Calculated properties

Task: estimate the r²SCAN result for InAs (F-43m) with Hg on 1.56% of the In sites (2.8×10²⁰ cm⁻³) (periodic array of neutral dopants, at the undoped r2SCAN+rVV10 lattice, no spin-orbit coupling) (remark: not checked against measurements).
Answer: number of delocalised holes introduced per dopant 1

Task: estimate the r²SCAN+rVV10 + harmonic transition-state theory on rescaled r²SCAN geometries and vibrations result for interstitial He (He(i)) diffusion in gold dialuminide (AuAl2) in #225 (via He–Al kick-out, He partial pressure 1 bar, dilute limit with compound formation ignored) (remark: not checked against measurements).
Answer: log10 P (permeability in atoms/m/s, T = 100 °C) -29.9, log10 P (permeability in atoms/m/s, T = 400 °C) -9.1 and log10 P (permeability in atoms/m/s, T = 800 °C) 0.6

Task: estimate the LAK on r²SCAN geometries result for an O atom (bonded to 4 In; 3.90 Å from the defect) at interstitial H (charge -1; as a hydroxyl; nearest metals In at 2.5 Å, In at 2.5 Å, In at 2.6 Å, In at 2.8 Å and In at 3.2 Å) in In-Ga-O in the amorphous phase (In:Ga at. ratio 3:1) (remark: such values missed their lab check; a learned potential made the glass; metals trap two of the electrons, and in HSE06 such forms are almost never as stable as charge +1; includes a lasting rearrangement of the glass).
Answer: C_Q (e²qQ/h) of ¹⁷O 1.86 MHz

Task: estimate the r²SCAN result for diffusion of the interstitial C along the coincidence interface of C54 TiSi2(001) with N-terminated wurtzite AlN(000-1) (matched at 4:9 surface cells, rotated by 0.1°, AlN strained by 2.5% and 1.9%, with a the shortest axis and c the longest) (remark: this method missed its lab check; an idealized interface).
Answer: segregation energy of the defect from the TiSi2 lattice interior (negative = trapped at the boundary) -2.37 eV

Q: What does r²SCAN+rVV10 give for rutile-type TiO2 with 2 substitutional La on the Ti sublattice and 2 interstitial Li per 8-formula-unit cell (most stable of the configurations tested, unstressed P1 structure, axes as in ideal rutile with a ≤ b) (remark: not checked against measurements; the rutile cell is partly reconstructed; another form of the cell is lower in this method)?
A: The a-axis lattice constant is 5.068 angstrom, the lattice parameter b is 5.093 angstrom, the unit-cell dimension c is 3.232 angstrom, the V_cell/Z is 39.96 Å3 and the largest deviation of α, β or γ from 90° is 11.8 deg.

Task: estimate the RPBE on rescaled r²SCAN geometries result for (100) cleavage with Sc replacing Mo atoms at the fracture plane in molybdenum (Mo) in #229 (Γ_Sc = 2.52 nm⁻² (1 per 4 primitive 2D cells), cell charge q = 0, cleaved between atomic planes spaced by 1.58 Å) (remark: not checked against measurements; may be of another magnetic state).
Answer: rigid ΔW_sep per Sc atom (doped minus pure crystal) -1.46 eV, ideal cleavage strength (rigid separation, estimated at the opening where the r2SCAN stress peaks) 34.1 GPa and relative shift of the maximum traction from the pure-crystal value, estimated at the opening of maximum traction in r2SCAN -8.3 %

Task: estimate the LAK on r²SCAN geometries result for an O atom (bonded to 1 In and 2 Ga; 2.74 Å from the defect) at interstitial H (charge -1; as H on metal; nearest metals Zn at 1.7 Å, In at 1.8 Å, Ga at 2.8 Å, Ga at 2.9 Å and Ga at 3.4 Å) in amorphous In-Ga-Zn oxide (In:Ga:Zn = 1:4:1) (remark: such values missed their lab check; a learned potential made the glass; usually not the lowest form at this charge).
Answer: C_Q (e²qQ/h) of ¹⁷O 4.60 MHz

Q: What does HISS give for the H–N complex (H(i)–N(O)) in low quartz (silicon(IV) oxide) (net magnetization 1 μB (q = -1), 0 μB (q = -2), metastable geometry for q = -2) (remark: one charge is never the lowest (negative U); the pair isn't bound at some charges; from an extrapolated curve; such values missed their lab check)?
A: The relaxation energy in charge state -2, from the equilibrium geometry of charge state -1 is 4.32 eV.

Q: What does dielectric-dependent range-separated hybrid r²SCAN give for P substitutional at the W site of freestanding single-layer 2H-WSe2?
A: The most positive thermodynamically stable charge is 1 e and the minimum stable charge state is -1 e.

Q: What does LC-ωPBE give for a Ga dangling bond (backed by two As and one O) near the interface of Al2O3 on cation-terminated In0.5Ga0.5As(001) (0.5 Å into the In0.5Ga0.5As from interface 1, the upper cation-terminated (001) face of In0.5Ga0.5As against Al2O3, total charge 0, reaction: among the atoms of Ga• + NH3, a step that breaks N-H and forms Ga-H and Al-O) (remark: one path at one site in one model; a more direct path may be much lower; an end point may not be fully relaxed; the path dips below its end; the products have a lower arrangement; not checked against measurements)?
A: The back-reaction barrier, Eb,rev is 0.48 eV.

Task: estimate the RPBE ΔSCF on r²SCAN+rVV10 geometries result for a Cl atom (in Cl5Si2; bonded to Si; Cl-Si 2.08 Å) of reacted Si2Cl6 (split into Cl5Si2 (on Cu) and Cl (on Cu)) on Cu(100) (clean surface) (adsorbate coverage of 0.99 per nm²) (remark: its lab check passed, but had no case like this; other products may be lower).
Answer: Cl 2p3/2 BE (vs. EF, one-point calibration to experiment) 199.76 eV

Q: What does HSE06 at r²SCAN's lattice give for the Si–N complex (Si(Al)–N(O)) in corundum (aluminum(III) oxide) (charge -2, C1 symmetry, local vibrational mode: the only one, shared by the defect's N and Si) (remark: its lab check passed, but had no case like this)?
A: The harmonic wavenumber ν̃ is 1001 cm^-1.

Task: estimate the HSE result for C on O's site next to a vacancy of O in HfO2 in Pca21 (charge +1, spin 1/2, on the O site with 4 Hf at a mean 2.18 Å and the O site with 4 Hf at a mean 2.18 Å, about C1 symmetry, nucleus: O with 3 Hf at 2.02 to 2.21 Å, 2.51 Å from the atom with the most spin) (remark: this charge is never the stable one; the electron may be partly the host's own).
Answer: atomic p spin population ρp (PAW sphere) 0.060 electrons

Task: estimate the r²SCAN result for an In atom (bonded to 5 O; 2.82 Å from the defect) at an O vacancy (charge 0; the missing O was bonded to 3 In and 1 Ga; nearest metals Ga at 1.5 Å, In at 2.2 Å, In at 2.2 Å, In at 2.8 Å and In at 3.6 Å) in amorphous In-Ga-Zn oxide (In:Ga:Zn = 10:1:1) (remark: such values missed their lab check, which had only other elements; a learned potential made the glass; the structure isn't a minimum in HSE06; includes a lasting rearrangement of the glass; the sign means little, as η is near 1).
Answer: ¹¹⁵In C_Q 198 MHz and asymmetry parameter η of the electric field gradient tensor 0.98

Task: estimate the LAK on r²SCAN geometries result for a Zn atom (bonded to 4 O; 3.07 Å from the defect) at an O vacancy (charge +2; the missing O was bonded to 1 In, 2 Ga and 1 Zn; nearest metals In at 2.1 Å, Zn at 2.3 Å, Ga at 2.4 Å, Ga at 2.4 Å and In at 2.8 Å) in amorphous In-Ga-Zn oxide (In:Ga:Zn = 1:3:2) (remark: such values missed their lab check; a learned potential made the glass).
Answer: ⁶⁷Zn quadrupolar coupling constant C_Q 19.5 MHz

Task: estimate the LAK on r²SCAN geometries result for the P-4m2 phase of GaAlAs2 in which selenium substitutes for 6.25% of the arsenic atoms (1.4×10²¹ dopants per cm³) (periodically doped ordered alloy, neutral impurities, r2SCAN cell parameters from before doping, excluding SOC) (remark: the same calculation in HSE06 missed its lab check).
Answer: calculated Δ(EC − EV) of the pristine host with the same density n of jellium-compensated electrons -0.005 eV

Q: What does r²SCAN with half a core hole give for an O atom (neighbours Ga at 1.84 Å (which has 4 O), Ga at 1.88 Å (3 O), In at 2.17 Å (6 O); 2.49 Å from the defect) at an O vacancy (charge 0; the missing O was bonded to 1 In and 2 Ga; nearest metals Ga at 1.5 Å, In at 1.6 Å, Ga at 2.6 Å, Ga at 3.3 Å and In at 3.4 Å) in In-Ga-O in the amorphous phase (In:Ga at. ratio 1:1) (remark: such values missed their lab check; a learned potential made the glass)?
A: The defect-induced shift of the same atom's O K-edge onset is -0.34 eV and the defect-induced shift of the same atom's O K-edge absorption centroid is -0.30 eV.

Q: What does GGA-PBEsol give for boundary diffusion of the substitutional-P/Al-site-vacancy pair along the Σ3 (111) symmetric tilt boundary with [1-10] tilt axis in CsCl-type RhAl (remark: not checked against measurements)?
A: The diffusion barrier along [1-10] is 1.74 eV, the diffusion barrier along [11-2] is 1.74 eV, the minimum migration barrier over directions, relative to the bulk value is -0.60 eV and the migration barrier in the easiest direction minus the bulk's, plus the segregation energy is -2.51 eV.

Q: What does HSE give for La at the Mo position in molybdenite (moly disulfide) in #194 (remark: not checked against measurements)?
A: The lowest thermodynamically stable charge state is -2 e.

Q: What does r²SCAN molecular dynamics give for the recoil ejection of SiBr from the surface of (100) face of silicon, 2×1 reconstructed and covered with one hydrogen per dimer atom, after 1.7 hydrogen atoms per square nanometer are swapped for bromine (kick along the outward normal to the group SiBr as a whole, which has 3 Si-Si bonds to the surface and whose Si lies 2.08 Å below the highest atom, 1.18 nm² cell at 0 K, one trajectory after a recoil of 19.06 eV, the departing fragment being the kicked atoms with any ligands that hung on them, less any that have broken away)?
A: The restoring force on the departing fragment at 72.09 fs is 1.66 eV/Å, the restoring force on the departing fragment at 85.89 fs is 1.34 eV/Å and the restoring force on the departing fragment at 98.18 fs is 1.10 eV/Å.

Task: estimate the HSE result for a Ga atom (bonded to 4 N at 1.95 to 1.96 Å; 3.4 Å from the defect's centre; 4.2 Å into the Al0.25Ga0.75N from the interface at the Ga face (0001) of GaN) (the lower in binding energy of 2 such) at interstitial H (charge +1; 5.3 Å into the Al0.25Ga0.75N from the interface at the Ga face (0001) of GaN) in a stack of pseudomorphic Al0.25Ga0.75N on GaN(0001) (remark: one small model of the interface; the alloy is an ordered stand-in).
Answer: gallium partial atomic charge (IAO scheme, ground state) 0.86 e

Q: What does PBEsol ΔSCF on r²SCAN+rVV10 geometries give for an O atom (in OH; bonded to H, and to S of the surface; accepting an H bond from S, donating an H bond to S) of reacted atomic O (turned into OH (with H from the slab, on S)) on zinc-blende ZnS(110) with 1 H2S per top Zn (⅓ dissociated into SH and H) (adsorbate coverage of 0.82 per nm²) (remark: not checked against measurements; the surface is metastable, as it has a lower form; other products may be lower; less sure, as electrons probably drifted into a level that the hole pulls down)?
A: The O 1s chemical shift referenced to the oxygen atom bonded to 2 H in the free H2O molecule is -2.33 eV.

Task: estimate the PBE0-D3(BJ) on r²SCAN+rVV10 geometries result for the reaction Se-Se + H2O → Se-OH + H-Se of one molecule with one Se-Se bond in glassy As2Se3 (at one typical 2.31 Å bond, attacked Se bonded to 1 Se and 1 As, leaving Se bonded to 1 Se and 1 As at 103° to the bond) (remark: a learned potential made the glass).
Answer: calculated zone-center band gap of the bare supercell before adding the molecule 2.53 eV, calculated zone-centre energy gap of the cell before the neighbouring molecule reacts 2.51 eV, calculated HOMO–LUMO gap of the transition-state cell at Γ 2.47 eV and calculated zone-center band gap of the reacted supercell 2.62 eV

Q: What does r²SCAN give for an O atom (bonded to 2 Ga and 1 Zn; 3.07 Å from the defect) at interstitial H (charge -1; as a hydroxyl; nearest metals Ga at 2.4 Å, Ga at 2.5 Å, Ga at 2.5 Å, Ga at 2.7 Å and Ga at 2.9 Å) in Ga-Zn-O in the amorphous phase (Ga:Zn at. ratio 5:1) (remark: such values missed their lab check; a learned potential made the glass; metals trap two of the electrons; includes a lasting rearrangement of the glass)?
A: The C_Q (e²qQ/h) of ¹⁷O is 5.17 MHz and the asymmetry parameter η of the electric field gradient tensor is 0.36.

Q: What does r²SCAN give for an O atom (bonded to 1 In and 3 Ga; to 1 In and 2 Ga without the defect; 3.89 Å from the defect) at interstitial H (charge -1; as a hydroxyl; nearest metals In at 2.4 Å, In at 2.5 Å, In at 2.5 Å, In at 2.9 Å and Ga at 3.2 Å) in In-Ga-O in the amorphous phase (In:Ga at. ratio 2:1) (remark: not checked against measurements; a learned potential made the glass; it may ionize in a larger cell; metals trap two of the electrons, and in HSE06 such forms are almost never as stable as charge +1; includes a lasting rearrangement of the glass; without the cell's charged background, about 0.2 eV higher per unit of positive charge; with the core hole its sign may differ)?
A: The initial-state chemical shift of the O 1s binding energy from its mean in the defect-free film is 0.42 eV and the initial-state ΔBE(O 1s) vs. the same atom without the defect is 0.15 eV.

Task: estimate the result of a mean-field microkinetic model on RPBE//rev-vdW-DF2 (worse than guessing on published processes) for thermal atomic layer deposition of W on W(110) using W(CO)6, NH3 and H2, pulsed in that order (doses: 10 Pa for 2 s then 100 Pa for 10 s then 100 Pa for 10 s, with 5 s purges) (remark: this model missed its lab check; the model has no sink for the precursor's carbon, so any that stays limits growth; saturation is unsure, as dense layers rebuild the surface; no growth of W; that may be false, as this functional puts deposition too far uphill).
Answer: net growth per cycle (GPC) of W at 100 °C 0.00 atoms/nm², net growth per cycle (GPC) of W at 200 °C 0.00 atoms/nm², net growth per cycle (GPC) of W at 300 °C 0.00 atoms/nm² and net growth per cycle (GPC) of W at 400 °C 0.00 atoms/nm²

Q: What does HSE give for Cu at the Zr position in monoclinic zirconium(IV) oxide in #14 (total magnetic moment 2 μB for q = +1 and 1 μB for q = 0) (remark: the same atoms are lower as another defect)?
A: The mass-weighted lattice relaxation ΔQ between the +1 and 0 charge states is 2.70 amu^½ Å and the peak atomic displacement for the +1/0 charge-state pair is 0.19 angstrom.

Q: What does PBEsol on HSE06 geometries give for Be at the In position in cubic diindium trioxide (charge +1, spin 1, on the In site with 6 O at a mean 2.19 Å, about C1 symmetry, nucleus: In with 6 O at 2.14 to 2.32 Å, 2.24 Å from the atom with the most spin) (remark: a lower, rearranged state exists; the sign means little, as η is near 1)?
A: The quadrupolar coupling constant CQ of ¹¹⁵In is 174 MHz.

Q: What does r²SCAN give for the Si–Li complex (Si(Ga)–Li(Ga)) in wurtzite gallium mononitride in #186 (charge 0, Cs symmetry, local vibrational mode: the 5th highest of 11, mostly of atoms other than the defect's Si and Li, in a phonon gap) (remark: its lab check passed, but had no case like this)?
A: The harmonic wavenumber ν̃ is 486 cm^-1, the ω_harm (defect ²⁸Si → ³⁰Si) is 485 cm^-1, the harmonic frequency with ⁶Li replacing ⁷Li at the defect's Li site is 487 cm^-1 and the harmonic frequency ω with nitrogen-15 substituted for one nitrogen-14 atom at a distance of 1.73 Å from the defect's silicon is 479 cm^-1.

Q: What does ωB97X-D3(BJ) give for the reactant complex of the gas-phase abstraction Ru(C2H5)Cp(CO)2 + O → Ru(C2H4)Cp(CO)2 + OH (total spin 1)?
A: The r_C–H (bond cleaved in the reaction) is 1.10 angstrom, the C–H Mayer BO (bond cleaved in the reaction) is 0.97, the r(O–H) for the bond made in the reaction is 5.28 angstrom and the MBO(O–H) for the bond formed during the reaction is 0.00.

Q: What does PBEsol on r²SCAN+rVV10 geometries give for the Ir(001)/P4mm-PbTiO3(001)/Ir(001) junction in short circuit (N = 16 cation planes, terminations TiO2 (bottom) and PbO (top), Ir electrodes, fcc, in-plane lattice set by the film, sharp interfaces, single domain, P toward the top interface) (remark: not checked against measurements)?
A: The out-of-plane electric field Ez inside the film (negative if antiparallel to P) is 0.9 MV/cm.

Task: estimate the PBEsol ΔSCF on r²SCAN+rVV10 geometries result for a surface Ti atom (bonded to 5 O, and to C of the adsorbate; 0.7 Å below the adsorbate-free surface's top heavy atom) beside intact adsorbed AlMe3 on bare anatase-phase TiO2 (101) substrate (adsorbate coverage of 0.86 per nm²) (remark: its lab check passed, but had no case like this; less sure, as electrons probably drifted into a level that the hole pulls down; less sure for a transition metal in a compound).
Answer: Ti 2p3/2 core-level shift with respect to the substrate line -0.10 eV